Simulation summary

interface between Ti and In2AsP(001); r2SCAN with HSE06 band edges (remark: this method failed a lab check: a barrier's change between two contacts on one III–V crystal; this method failed a lab check: a barrier's change between two nitrides or other such compounds on Si or Ge); electron Schottky barrier: -0.06 eV; hole Schottky barrier: 0.81 eV